Simulation summary

Q: What does PET-OMat-S (machine-learned potential) give for Cu2Co3Ni3 (R-3m)?
A: The volume is 11.1 Å³ per atom.

Task: estimate the DFT-r2SCAN result for Cu2CdSnTe2S2 (Fmm2) (+1% biaxial strain in the (001) plane).
Answer: volume 25.7 Å³ per atom

Q: What does DFT-PBE give for L12 HfAl3?
A: The density of states within about 0.2 eV of the Fermi level is 0.455 states/eV per atom, the shear modulus (Hill average) is 63.13 GPa, the Young's modulus (Hill average) is 157.5 GPa, the elastic constant C11 is 175.4 GPa, the elastic constant C12 is 68.42 GPa and the elastic constant C44 is 70.51 GPa.

Q: What does DFT-PBE give for chalcopyrite AgGaS2 (I-42d, tetragonal) ((001) in-plane biaxial strain of +3%, no out-of-plane cell relaxation)?
A: The mean distance to the nearest neighbour is 2.433 Å, the shortest distance from Ga to its first shell of neighbours is 2.365 Å and the longest distance from Ga to its first shell of neighbours is 2.365 Å.

Task: estimate the PBE+D3(BJ) result for Sn2GePb (Pmm2, orthorhombic) (sheared by +2.4% between the [010] and [001] axes).
Answer: density of states within about 0.2 eV of the Fermi level 0.137 states/eV per atom

Q: What does DFT-PBE give for ilmenite-type ZnSnO3 (remark: without LO-TO splitting)?
A: The highest zone-center phonon frequency is 584 cm⁻¹.

Q: What does MACE-MPA-0+D3(BJ) (machine-learned potential) give for Ag3TaSb2O9 (P-3m1, trigonal)?
A: The lowest optical phonon at the zone centre (negative if imaginary) is -133.1 cm⁻¹.

Q: What does optB88-vdW give for MoVS4 (P-6m2, hexagonal)?
A: The net magnetic moment is 0.12 μB per atom.

Task: estimate the DFT-PBEsol result for Al2AsSb (R3m).
Answer: elastic constant C13 33.09 GPa, elastic constant C33 120.0 GPa and elastic constant C44 29.00 GPa

Task: estimate the DFT-PBEsol result for Ag3Cu2Cl5 (C2/m, monoclinic) (biaxial ε∥ = -2%, (010) plane).
Answer: volume 20.6 Å³ per atom

Task: estimate the DFT-PBEsol result for alpha-BiFeO3 (+2% [0001] uniaxial strain).
Answer: lattice constant a 5.527 Å, lattice constant c 13.90 Å, density 8.473 g/cm³, mean distance to the nearest neighbour 2.010 Å, shortest distance from O to its first shell of neighbours 1.937 Å and longest distance from O to its first shell of neighbours 2.448 Å
As measured, unstrained BiFeO3 (R3c) has a density of 8.4 g/cm³. As measured, unstrained BiFeO3 (rhombohedrally distorted perovskite R3c) has a = 5.58, c = 13.9 Å.

Task: estimate the HSE06@PBE result for SnGe3Se3Te (Pm, monoclinic).
Answer: calculated smallest direct gap 1.060 eV

Task: estimate the DFT-PBE result for AgCu4Al5 (C2/m, monoclinic).
Answer: volume 14.9 Å³ per atom

Q: What does MACE-MPA-0 (machine-learned potential) give for SnGe2SiS5 (Cm)?
A: The volume is 22.4 Å³ per atom.

Task: estimate the DFT-PBE result for wurtzite AlN (P63mc, hexagonal).
Answer: lowest optical phonon at the zone centre (negative if imaginary) 235.8 cm⁻¹, mean electronic relative permittivity 4.562, long-wavelength refractive index (mean over directions) 2.136 and birefringence (extraordinary less ordinary index) 0.051
Experiment gives it an electronic permittivity of 4.6 and a refractive index of 2.1 (wurtzite, at 555 nm, 300 K).

Task: estimate the DFT (LDA) result for K2SeBr6 (Fm-3m, cubic).
Answer: calculated band gap 1.45 eV

Q: What does DFT-PBE give for KBiZr2O6 (P4/mmm)?
A: The calculated band gap is 2.14 eV.

Task: estimate the MACE-MPA-0 (machine-learned potential) result for BaSr2Ta3O9 (Cmmm).
Answer: formation energy -3.01 eV per atom

Q: What does PBE+D3(BJ) give for ordered In0.75Ga0.25Se (P3m1, trigonal)?
A: The shear modulus (Hill average) is 15.91 GPa, the Young's modulus (Hill average) is 40.05 GPa, the elastic constant C11 is 68.08 GPa, the elastic constant C12 is 21.89 GPa and the elastic constant C13 is 12.47 GPa.

Q: What does DFT-PBE give for ordered W0.75Mo0.25 (P2/m, monoclinic) ((100) in-plane biaxial strain of -2.4%, no out-of-plane cell relaxation)?
A: The density of states within about 0.2 eV of the Fermi level is 0.487 states/eV per atom, the mean Fermi velocity is 7.567 10⁵ m/s, the energy relative to the unstrained cell is 42.40 meV/atom and the mean in-plane stress, positive in tension is -18.48 GPa.

Q: What does PBE+D3(BJ) give for PdSeTe (P3m1, trigonal)?
A: The density of states within about 0.2 eV of the Fermi level is 0.446 states/eV per atom, the mean Fermi velocity is 6.296 10⁵ m/s, the Drude plasma energy (mean over directions) is 5.436 eV, the Drude plasma energy (in the basal plane) is 5.687 eV, the Drude plasma energy (along c) is 4.895 eV and the resistivity times mean free path, ρλ (mean over directions) is 12.93 10⁻¹⁶ Ω m².

Task: estimate the DFT-PBEsol result for YGa2AlN4 (P-42m, tetragonal).
Answer: lowest optical phonon at the zone centre (negative if imaginary) 165.4 cm⁻¹

Q: What does DFT-PBEsol give for rhombohedral Al4C3?
A: The formation energy is -0.11 eV per atom.
In the lab, it shows a formation enthalpy of -215.5 kJ/mol (298 K).

Q: What does DFT-PBEsol give for BaSrZr2O6 (Amm2, orthorhombic) (-0.5% [001] uniaxial strain)?
A: The longest distance from Sr to its first shell of neighbours is 3.162 Å and the mean transverse strain is 0.138 %.

Task: estimate the optB88-vdW result for HfZrS3Se (P3m1, trigonal) (biaxial ε∥ = +3.6%, (0001) plane) (remark: without LO-TO splitting).
Answer: highest zone-center phonon frequency 301 cm⁻¹

Q: What does rSCAN give for ScAlO3 (Cm, monoclinic)?
A: The calculated smallest direct gap is 3.498 eV.

Task: estimate the DFT-PBE result for h-BN (P63/mmc) (-1% uniaxial strain along [11-20]).
Answer: mean electron effective mass 0.53 electron masses

Q: What does DFT-PBEsol give for Zn2SeTe (R3m)?
A: The volume is 25.1 Å³ per atom.

Q: What does MACE-MPA-0 (machine-learned potential) give for CoPtSSe (P-6m2, hexagonal) (remark: not the ground state; without LO-TO splitting)?
A: The highest zone-center phonon frequency is 210 cm⁻¹.

Task: estimate the DFT-PBEsol result for Zn3S2Se (I-4m2, tetragonal) (biaxial ε∥ = -1.5%, (001) plane).
Answer: lowest optical phonon at the zone centre (negative if imaginary) 69.37 cm⁻¹

Q: What does DFT-PBE give for ordered Sn0.25Ge0.75 (P3m1, trigonal) (sheared by +4.5% between the [1-100] and [0001] axes)?
A: The density of states within about 0.2 eV of the Fermi level is 0.089 states/eV per atom, the energy relative to the unstrained cell is 4.790 meV/atom and the shear stress is 1.265 GPa.

Task: estimate the PBE+D3(BJ) result for VSeTe (P3m1).
Answer: net magnetic moment 0.27 μB per atom